DFT results

According to r2SCAN, O interstitial defect in a low-density amorphous InGaZnO4 network (5.24 g cm⁻³) (charge 0, as a peroxide ion, with O bonded to In at 2.18 Å, In at 2.21 Å, and O bonded to Ga at 1.96 Å, In at 2.22 Å) (remark: a learned potential made the glass) has a r(O–O) of 1.478 Å, an ω_max of the defect (harmonic, host fixed) of 914 1/cm and a mean q_Bader of that O of -0.71 e.